In at the Ru(0001)/bcc Ta(110) coincidence interface, most stable site, one solute atom per 0.76 nm², matched at 6:5 surface cells, rotated by 19.5°, Ta strained by 0.2% and -1.8%
functional: r2SCAN
remark: an idealized interface, with no sites tried inside the Ta
r_min(In–Ru) measured from the solute: 2.70 angstrom
r_min(In–Ta) measured from the solute: 2.81 angstrom
Bader partial charge of the In impurity atom: 0.28 e
volume of the Voronoi polyhedron around the In solute: 15.5 Å³